First-principles data

With PBE, we obtain for the $\mathrm{W_{Nb}}$ defect in NbCo$_{3}$ (P6$_{3}$/mmc) (1-in-6 replacement) an energy of substitution of 0.3 eV.
With r²SCAN+D4, we obtain for the (10-10) In$_{6}$AsP$_{2}$Sb$_{3}$ surface (P31m) (13.4 Å thick layer) a valence band maximum below the vacuum level of 4.9 eV.
With SevenNet-0+D3(BJ) (machine-learned potential), we obtain for the $\mathrm{Cd_{In}}$ defect in ordered Sc$_{0.6}$In$_{0.4}$N (R-3m) (1-in-6 replacement) an energy of substitution of 0.4 eV.
Calculations on MoSeTe (P63mc) with HSE06 yield a theoretical largest energy gap near the Fermi level of 1.111 eV and a theoretical ε(lowest unoccupied) − ε(highest occupied) of 1.111 eV.
With PBEsol, we obtain for the $\mathrm{Vac_{N}}^{0}$ defect (next to 2 Al and 4 Sc) in ordered Sc$_{0.75}$Al$_{0.25}$N (Pm-3m) (32-site supercell) a mean outward relaxation of the nearest neighbours around the defect of 0.071 Å and a largest atomic shift in the host crystal of 0.126 Å.
With r²SCAN, we obtain for the (11-20) Ti$_{2}$Co$_{3}$Al$_{3}$ surface (R3m) (5.5 Å thick layer) (remark: doubtful: it includes the strain energy of another functional's geometry) a surface energy per unit area of 1.4 J m-2.
With PBE, we obtain for HfTi$_{2}$NbN$_{4}$ (Pmm2) a lattice constant a of 3.081 Å, a b lattice parameter of 4.390 Å and a c-axis length of 6.196 Å.
Calculations on the (11-20) carborundum surface (R-3m) (10.8 Å thick layer) with PBE yield an average nearest-neighbour interatomic distance of 1.709 Å, a slab thickness d between the centres of the outermost atoms of 9.487 Å and a minimum nearest-neighbour distance of 1.358 Å.
Calculations on CsTlPb$_{2}$F$_{6}$ (R3) with HSE06@PBE yield a theoretical largest energy gap near the Fermi level of 4.586 eV and a theoretical ε(lowest unoccupied) − ε(highest occupied) of 4.586 eV.
With LDA, we obtain for a free-standing 2D crystal of CdI2-type iron dibromide (3 monolayers) an average DOS within approximately ±0.2 eV of the Fermi level of 1.000 states/eV per atom, a spin polarization ratio near the Fermi energy of -100 % and a largest local magnetic moment (spin contribution) of 3.439 μB.
With PBEsol, we obtain for InGaBAl$_{3}$P$_{6}$ (Cm) a mean atomic volume of 19 Å³ per atom.
With PBEsol, we obtain for ZrTi$_{2}$FeNi$_{2}$ (P2$_{1}$/m) a theoretical bandgap energy of 0.0 eV.